DFT results

| Formula | Symmetry | Case | Method | Heat of formation [eV atom⁻¹] | expt. |
|---|---|---|---|---|---|
| LiCaFeAs2 | P21/c | - | HSE06 | -0.80 | - |
| RbIn4 | I4/mmm | - | r²SCAN | -0.25 | - |
| WOBr3 | C2/m | no spin | r²SCAN | -1.09 | WOBr3 (phase not stated): formation enthalpy -527 kJ/mol (single crystal) |
| LiLaO2 | P4/nmm | - | r2SCAN+rVV10 | -2.86 | - |
| ScTaGeH | I4/mmm | - | PBEsol | -0.61 | - |
| Zr7F26 | Ibam | - | r²SCAN | -3.92 | - |
| CsNbSe3 | Cmc21 | - | r2SCAN+rVV10 | -1.17 | - |
| CuI | P4/nmm | - | r2SCAN+rVV10 | -0.17 | CuI (F-43m): formation enthalpy -67.8 kJ/mol (298.15 K) |
| CdTiGeO5 | Cc | - | r²SCAN | -2.26 | - |
| CaInSn2 | P4/mmm | - | PBEsol | -0.42 | - |
| CaRhGe2 | Cmcm | - | r²SCAN | -0.69 | - |
| NbRe2 | P-3m1 | - | r²SCAN | -0.08 | - |
| SnClF | Pnma | - | rev-vdW-DF2 | -1.80 | - |
| LaRhSe | F-43m | - | r2SCAN+rVV10 | -1.27 | - |
| Ru2NbGa | I4/mmm | - | r²SCAN | -0.57 | - |
| MgRuSi | I4mm | - | r²SCAN | -0.47 | - |
| RbOCN | Cm | - | r2SCAN+rVV10 | -1.09 | - |
| CaBi2Cl2 | R-3m | - | rev-vdW-DF2 | -1.48 | - |
| NaPb2NdS4 | Cmmm | - | r2SCAN+rVV10 | -1.38 | - |
| Ga2GeI2 | I-4m2 | - | r2SCAN+rVV10 | -0.32 | - |
| LiTa3Au2H4 | P4/mmm | - | r²SCAN | -0.14 | - |
| YAu2Zn | Fm-3m | - | r²SCAN | -0.66 | - |
| BiOF | Pnma | - | r²SCAN | -1.93 | - |
| LiSrSnGe | Cmcm | - | r²SCAN | -0.57 | - |
| SbOBr | Pnma | - | r2SCAN+rVV10 | -1.13 | - |
| NbSe2Cl2 | P-1 | - | r2SCAN+rVV10 | -1.17 | - |
| CaLu2S4 | C2/m | - | r²SCAN | -2.38 | - |
| TiNbCCl2 | P3m1 | - | PBEsol | -1.32 | - |
| BaGe2Cl6 | P-3 | - | r2SCAN+rVV10 | -1.58 | - |
| Rb3CuSe2 | R-3c | - | r2SCAN+rVV10 | -1.03 | - |
| RbSO4F | P-1 | - | r2SCAN+rVV10 | -1.47 | - |
| TlAgTeO3 | Iba2 | - | r2SCAN+rVV10 | -0.84 | - |